Cs2KNaOAt2 in Immm / LDA (remark: doubtful: it includes the strain energy of another functional's geometry) / mixing enthalpy with respect to I4/mmm Cs2Na2OAt2 and I4/mmm Cs2K2OAt2: -0.790 meV atom⁻¹